Simulation summary

At the r²SCAN level, a (411)-oriented Si<sub>3</sub>V<sub>5</sub> surface (space group I4/mcm) shows a work function φ of 4.28 eV.
According to r²SCAN+rVV10, the (015) surface of InSn3Sb (space group Imma) has a work function φ of 4.28 eV.
At the r²SCAN level, a (11-21)-oriented B<sub>2</sub>LuRu<sub>3</sub> surface (space group P6/mmm) shows a work function φ of 4.31 eV.
At the r²SCAN level, a (101)-oriented Mn<sub>2</sub>OsTc surface (space group P4/mmm) shows a work function φ of 4.33 eV.
According to r²SCAN, a (10-1)-oriented AsSbTa surface (space group C2/m) has a work function φ of 5.02 eV.
At the r²SCAN level, a (031)-oriented Bi<sub>3</sub>CsTi<sub>3</sub> surface (space group Immm) shows a work function φ of 3.54 eV.
At the r²SCAN level, the (103) surface of Ni3Pd2Cu (space group P4/mmm) shows a work function φ of 4.80 eV.
According to PBEsol, the (001) surface of MnTh2N3 (space group Immm) has a work function φ of 2.03 eV.